{"compound": "NbAu2", "space_group": "P6/mmm", "system": "Li_Au, substitution level 1/18", "method": "HSE06", "electronic density of states near the Fermi level (within about 0.4 eV) [states/eV per atom]": 0.260}
{"compound": "Co3Cu3S8", "space_group": "R-3m", "system": "neutral Cu_Co, calculated in a cell of 28 atoms", "method": "LDA", "electronic density of states near the Fermi level (within about 0.4 eV) [states/eV per atom]": 0.684}